Simulation summary

Calculations on TiNbRu2 (P4/mmm) with HSE12 yield a min. optical phonon freq. at Γ (imag. as negative) of 139.8 1/cm. With r2SCAN, we obtain for Ga2AlN2As (P3m1) a min. optical phonon freq. at Γ (imag. as negative) of 46.47 1/cm. Calculations on KIrTe2 (P-3m1, trigonal) with SG4 yield a min. optical phonon freq. at Γ (imag. as negative) of 89.30 1/cm. With HSE06, we obtain for SiSn (P6_3mc, hexagonal) a min. optical phonon freq. at Γ (imag. as negative) of 30.92 1/cm. Calculations on Sc4Ru (I4/m, tetragonal) with PET-MAD-S 1.6 (machine-learned potential) yield a min. optical phonon freq. at Γ (imag. as negative) of 102.0 1/cm. Calculations on Ba3SnO4 (I4/mmm) with r2SCAN yield a min. optical phonon freq. at Γ (imag. as negative) of -349.3 1/cm. With PET-OMAD-S (machine-learned potential), we obtain for KMgTeI (P3m1, trigonal) a min. optical phonon freq. at Γ (imag. as negative) of 37.16 1/cm, a κ_l,avg (300 K) of 0.866 W/m·K, a κ_lat ⊥ c at 300 K of 0.953 W/m·K, a phonon thermal conductivity along the c-axis at 300 K of 0.693 W/m·K and a mean κ_lat of the monoisotopic crystal at T = 300 K of 0.873 W/m·K. With r2SCAN, we obtain for In3Ga5P2As6 (R3m, rhombohedral) (under 1 GPa pressure) a min. optical phonon freq. at Γ (imag. as negative) of 27.08 1/cm. Calculations on AgGa2Ge (P4/mmm, tetragonal) with r2SCAN (remark: doubtful: it relaxed to a cell whose proportions differ from the given one's by over 8%) yield a min. optical phonon freq. at Γ (imag. as negative) of -46.49 1/cm. Calculations on TaNbPt2S6Se2 (Cm, monoclinic) (biaxially strained by -4.5% in the (001) plane) with rVV10 yield a min. optical phonon freq. at Γ (imag. as negative) of 67.25 1/cm. With PBEsol, we obtain for Al3N2As (P3m1) a min. optical phonon freq. at Γ (imag. as negative) of -34.75 1/cm. Calculations on BaGa (R-3m, rhombohedral) with LDA yield a min. optical phonon freq. at Γ (imag. as negative) of 31.80 1/cm. Calculations on Hf2ZrN (Cmmm, orthorhombic) (uniaxial ε_[010] = +2.4%, ε_⊥ = 0) with r2SCAN yield a min. optical phonon freq. at Γ (imag. as negative) of 105.2 1/cm. Calculations on LaRhSn3 (I4mm, tetragonal) with PBEsol yield a min. optical phonon freq. at Γ (imag. as negative) of 69.92 1/cm. Calculations on SrAg2Se2 (P-3m1, trigonal) with PBEsol yield a min. optical phonon freq. at Γ (imag. as negative) of 49.89 1/cm. Calculations on ZrPtPdAu (Pmmm, orthorhombic) with MACE-MPA-0 (machine-learned potential) yield a min. optical phonon freq. at Γ (imag. as negative) of 91.79 1/cm. Calculations on La2Pd2Ge (Immm) with MACE-MPA-0 (machine-learned potential) yield a min. optical phonon freq. at Γ (imag. as negative) of 58.38 1/cm. Calculations on Mg5Pd (P4/mmm) with MACE-MPA-0 (machine-learned potential) yield a min. optical phonon freq. at Γ (imag. as negative) of 82.22 1/cm. With MACE-MPA-0 (machine-learned potential), we obtain for CaLaPdCu (Amm2, orthorhombic) a min. optical phonon freq. at Γ (imag. as negative) of 77.81 1/cm. Calculations on B4NPAs2 (Pm, monoclinic) with GFN1-xTB (tight binding) yield a min. optical phonon freq. at Γ (imag. as negative) of -78.51 1/cm. Calculations on CsRbSr2As2 (P4mm, tetragonal) with r2SCAN yield a min. optical phonon freq. at Γ (imag. as negative) of 29.28 1/cm. Calculations on w-boron nitride (biaxially strained by +0.5% in the (11-20) plane) with r2SCAN yield a min. optical phonon freq. at Γ (imag. as negative) of 484.3 1/cm, a κ_l,avg (300 K) of 619.2 W/m·K, a κ_lat ⊥ c at 300 K of 635.4 W/m·K, a phonon thermal conductivity along the c-axis at 300 K of 586.9 W/m·K and a mean κ_lat of the monoisotopic crystal at T = 300 K of 1227 W/m·K. Experimentally, unstrained BN (cubic, F-43m) has a thermal conductivity of 6 W/(cm K) (300 K). Experimentally, unstrained BN (hexagonal, P63/mmc) has a thermal conductivity of 3 W/(m K) (along c, approximate value). Experimentally, unstrained BN (phase not stated) has a thermal conductivity of 390 W/(m K) (polycrystal, in the basal plane, 300 K, pyrolytic, 4.4% porosity). Calculations on wurtzite InN (P63mc) (+3% shear strain between [1-100] and [0001]) with rev-vdW-DF2 yield a min. optical phonon freq. at Γ (imag. as negative) of 79.11 1/cm. With HSE06+D3, we obtain for CaAgSeI (R-3m, rhombohedral) (keeping the CaAgTeI lattice) a min. optical phonon freq. at Γ (imag. as negative) of 21.64 1/cm.